| Formula | System | Method | Remark | Thermodynamic charge transition level ε(+1/0) referenced to the InP valence band maximum [eV] |
|---|---|---|---|---|
| an O vacancy near the interface of Al2O3 on In-terminated InP(001) | 0.1 Å into the amorphous Al2O3 from interface 1, the upper cation-terminated (001) face of InP against Al2O3, at a site bonded to 1 Al + 2 In | DFT-r2SCAN | one site in one model; a metastable level in HSE06; includes a wider rearrangement of the stack; not converged with the cell's size; the same calculation in HSE06 missed its lab check | 0.01 |